Calculated properties

With r2SCAN+rVV10, we obtain for a (201)-oriented surface of BaY2Te4 (barium yttrium telluride) (Pnma) (remark: may be polar) a specific surface energy of 0.71 J/m2.
With r2SCAN+U+rVV10, we obtain for H1 O5 Ti1 V1(100) surface (Pnma) (remark: perhaps lowered by a distortion) a specific surface energy of 0.75 J/m2.
With r2SCAN+rVV10, we obtain for a (11-20)-oriented surface of In2GaAlAs4 (indium gallium aluminum arsenide) (R3m) a specific surface energy of 0.74 J/m2.
With r2SCAN, we obtain for the (100) surface of GaAl2N3 (Cmc21) a specific surface energy of 2.25 J/m2.
Calculations on a (001)-oriented surface of NaGa3Ge (sodium gallium germanide) (P4/mmm) with r2SCAN yield a specific surface energy of 0.60 J/m2.
Calculations on a (10-11)-oriented surface of Ti2Co3Si (titanium cobalt silicide) (P6_3/mmc) with r2SCAN yield a specific surface energy of 2.47 J/m2.
With r2SCAN, we obtain for a (110)-oriented surface of Hf2ZrN4 (hafnium zirconium nitride) (I-42d) a specific surface energy of 2.27 J/m2.
Calculations on intermetallic W4Ni2Rh3Ir7(112) surface (P-4m2) (ISPIN = 1) with r2SCAN yield a specific surface energy of 2.91 J/m2.
With r2SCAN, we obtain for Br3 Li1 Pb3 S4 Si1(10-10) surface (P6_3) a specific surface energy of 0.20 J/m2.
With r2SCAN, we obtain for a (10-13)-oriented surface of Mg6Pd5HfBr36 (magnesium palladium hafnium bromide) (P321) a specific surface energy of 0.12 J/m2.
Calculations on the (12-2) surface of Mg15BeSnSi15As24P8 (P1) with r2SCAN yield a specific surface energy of 0.77 J/m2.
Calculations on the (010) surface of Pb3SnTe4 (Pmm2) with r2SCAN+rVV10 (remark: perhaps lowered by a distortion) yield a specific surface energy of 0.43 J/m2.
With r2SCAN, we obtain for a (101)-oriented surface of Zn15Hf16RuO48 (zinc hafnium ruthenium oxide) (P1) (remark: may be polar) a specific surface energy of 1.65 J/m2.
Calculations on a (010)-oriented surface of Th2U2Hf5P10 (thorium uranium hafnium phosphide) (P-1) with r2SCAN yield a specific surface energy of 1.17 J/m2.
Calculations on FeB-type LaSi(102) surface (Pnma) with r2SCAN+rVV10 yield a specific surface energy of 1.14 J/m2.
Calculations on the (112) surface of La7Pt20B8 (I4/mmm) with r2SCAN yield a specific surface energy of 1.39 J/m2.
With r2SCAN, we obtain for the (001) surface of CsMg4P3 (P4/mmm) a specific surface energy of 0.27 J/m2.
Calculations on F24 Os1 P8 Pt1(10-10) surface (R3m) with r2SCAN+rVV10 yield a specific surface energy of 0.11 J/m2.
Calculations on a (112)-oriented surface of TaW3B4 (tantalum tungsten boride) (Imm2) with r2SCAN yield a specific surface energy of 2.68 J/m2.
Calculations on Se5 Si2 Tl2(100) surface (Cmcm) with r2SCAN yield a specific surface energy of 0.18 J/m2.
Calculations on a (001)-oriented surface of AgAu2TaSe4 (silver gold tantalum selenide) (P-42m) with r2SCAN+rVV10 yield a specific surface energy of 0.42 J/m2.
With r2SCAN, we obtain for a (110)-oriented surface of AgBi2CuCl8 (silver bismuth copper chloride) (P2/c) a specific surface energy of 0.12 J/m2.
Calculations on Au4 Ir1 Pd11 Sb4 Sn12(11-1) surface (Cm) with r2SCAN yield a specific surface energy of 0.89 J/m2.
Calculations on a (20-21)-oriented surface of TaNbN2 (tantalum niobium nitride) (P-6m2) with r2SCAN yield a specific surface energy of 3.02 J/m2.
With r2SCAN, we obtain for a (12-32)-oriented surface of Ba4Zn4Ge19 (barium zinc germanide) (R3c) (remark: may be polar) a specific surface energy of 0.78 J/m2.
Calculations on Ag15 B1 Cd8 Ge7 Hg1 Se32(001) surface (P1) with r2SCAN (remark: may be polar) yield a specific surface energy of 0.33 J/m2.
With r2SCAN, we obtain for the (110) surface of Ti8Ge16O47Se (P1) a specific surface energy of 0.65 J/m2.
Calculations on a (101)-oriented surface of Zn2BeS3 (zinc beryllium sulfide) (Cc) with r2SCAN+rVV10 yield a specific surface energy of 0.73 J/m2.
Calculations on alpha-HgI2(001) surface with r2SCAN+rVV10 yield a specific surface energy of 0.12 J/m2.
With r2SCAN+D4, we obtain for the (20-1) surface of Si3SbAs2 (C2/m) a specific surface energy of 0.11 J/m2.
With r2SCAN, we obtain for Al2 Hg1 O6 Si1(110) surface (P2_1/c) (remark: perhaps lowered by a distortion) a specific surface energy of 0.94 J/m2.
Calculations on intermetallic Ni2MnIn(331) surface (Fm-3m) with r2SCAN yield a specific surface energy of 1.59 J/m2.